{"compound": "trigonal GaIn3Se2S2", "space_group": "P3m1", "method": "HSE06@PBE", "computed E_g [eV]": 1.30}
{"compound": "cubic Ti-Ni-Al compound TiNi4Al", "space_group": "F-43m", "method": "LAK", "computed E_g [eV]": 0.00}
{"compound": "cubic ZrBaO3", "space_group": "Pm-3m", "system": "uniaxially strained by +1.6% along [111], zero transverse strain", "method": "DFT-LDA", "computed E_g [eV]": 3.03, "expt.": "unstrained ZrBaO3 (cubic perovskite, Pm-3m): band gap = 5.3 eV"}
{"compound": "monoclinic hafnium zirconium nitride (Hf5ZrN6)", "space_group": "P2/m", "method": "DFT-LDA", "computed E_g [eV]": 0.00}
{"compound": "orthorhombic thallium silver iodide (TlAg2I3)", "space_group": "Cmcm", "system": "in the unit cell of CsAg2I3", "method": "HSE06@PBE", "computed E_g [eV]": 3.09}
{"compound": "trigonal MoWSSe3", "space_group": "P3m1", "system": "+1.5% biaxial strain parallel to (0001)", "method": "HSE06@PBE", "computed E_g [eV]": 0.91}
{"compound": "cubic TiSi3Ge4", "space_group": "P-43m", "method": "DFT (PBE)", "computed E_g [eV]": 0.32}
{"compound": "SnSiS2Se2", "system": "sheet, +6% biaxial strain in its plane", "method": "DFT (PBEsol)", "computed E_g [eV]": 0.33}
{"compound": "orthorhombic Pt-Zn-Ga compound Pt3Zn3Ga2", "space_group": "Pmm2", "method": "r2SCAN+rVV10", "computed E_g [eV]": 0.00}
{"compound": "rock-salt BN", "method": "non-SCC DFTB (tight binding)", "computed E_g [eV]": 0.52, "expt.": "BN (phase not stated): band gap = 6.4 eV (300 K, indirect)"}
{"compound": "rhombohedral PbLi2TeO6", "space_group": "R3", "method": "DFT-LDA", "computed E_g [eV]": 1.40}
{"compound": "B4SbP3", "space_group": "P-43m", "system": "+1% biaxial strain in the (110) plane", "method": "HSE06@PBE", "computed E_g [eV]": 1.49}
{"compound": "tetragonal hafnium oxide (HfO2)", "space_group": "P42/nmc", "system": "+0.75% biaxial strain parallel to (001)", "method": "HSE06@PBE", "computed E_g [eV]": 6.41, "expt.": "unstrained HfO2 (monoclinic, P21/c): band gap = 5.7 eV"}
{"compound": "Sn3GeO8", "space_group": "C2/m", "system": "+1% biaxial strain in the (001) plane", "method": "DFT (PBEsol)", "computed E_g [eV]": 0.76}
{"compound": "SiO2", "space_group": "P6322", "method": "HSE06@PBE", "computed E_g [eV]": 7.25, "expt.": "SiO2 (amorphous, fused silica): band gap = 8.9 eV"}
{"compound": "monoclinic hafnium chromium nitride (Hf3CrN4)", "space_group": "C2/m", "method": "optB86b-vdW", "computed E_g [eV]": 0.00}
{"compound": "orthorhombic GeS", "space_group": "Pnma", "system": "+1% biaxial strain in the (100) plane", "method": "DFT-LDA", "computed E_g [eV]": 1.19, "expt.": "unstrained GeS (orthorhombic, Pnma): band gap = 1.65 eV (direct)"}
{"compound": "WMoTe4", "space_group": "P21/m", "system": "+0.8% biaxial strain in the (001) plane", "method": "r2SCAN meta-GGA", "computed E_g [eV]": 0.00}
{"compound": "tetragonal indium aluminum antimonide (InAl2Sb3)", "space_group": "I-4m2", "method": "PBE0@PBE", "computed E_g [eV]": 2.06}
{"compound": "CdHgTe2", "space_group": "P3m1", "method": "HSE06 hybrid DFT", "computed E_g [eV]": 0.38}
{"compound": "wurtzite BP", "method": "LDA (VWN)", "computed E_g [eV]": 0.88, "expt.": "BP (zinc blende, F-43m): band gap = 2.0 eV"}
{"compound": "orthorhombic tantalum niobium oxide (TaNbO5)", "space_group": "Pmc21", "system": "+3% biaxial strain parallel to (010)", "method": "LAK", "computed E_g [eV]": 3.13}
{"compound": "LiB", "space_group": "P63/mmc", "method": "optB88-vdW", "computed E_g [eV]": 0.00}
{"compound": "cubic Ca3PF3", "space_group": "Pm-3m", "method": "r2SCAN meta-GGA", "computed E_g [eV]": 2.72}